{"compound": "Ca3LaGe8", "space_group": "#115", "system": "+1% isotropic strain within the (100) plane", "method": "DFT (r2SCAN)", "DOS within ~0.4 eV of EF [states/eV per atom]": 0.293, "E_strain [meV/atom]": 0.476, "mean in-plane stress (negative in compression) [GPa]": 0.479}
{"compound": "Sn3GeS8", "system": "2D sheet", "method": "DFT (r2SCAN)", "electron effective mass [mₑ]": 0.39}
{"compound": "V2SiC", "space_group": "#123", "method": "DFT (PBE)", "mass density [g cm⁻³]": 5.000, "⟨dNN⟩ [Å]": 2.274, "cell parameter a [Å]": 3.215, "c lattice constant [Å]": 4.561, "V-site bond length averaged over the 6 nearest neighbours [Å]": 2.276}
{"compound": "In3PAs2", "space_group": "I-4m2", "method": "GFN1-xTB (tight binding)", "cell volume per atom [Å3/atom]": 27.5}